Computed values

Task: estimate the r2SCAN result for Ba3Sb2O6 (space group #2).
Answer: B/G 2.19, longitudinal wave speed c_L 3.59 km s⁻¹, S-wave velocity V_S 1.91 km s⁻¹, mean sound velocity v_m 2.14 km s⁻¹, Debye temperature 233 K and amorphous limit of the lattice thermal conductivity 0.55 W/m·K

Q: What does r2SCAN+rVV10 give for BaSc2Bi2O (space group #123) (remark: metallic, and in good metals electrons carry most of the heat)?
A: The B/G is 1.60, the longitudinal wave speed c_L is 3.90 km s⁻¹, the S-wave velocity V_S is 2.27 km s⁻¹, the mean sound velocity v_m is 2.52 km s⁻¹, the Debye temperature is 254 K and the amorphous limit of the lattice thermal conductivity is 0.54 W/m·K.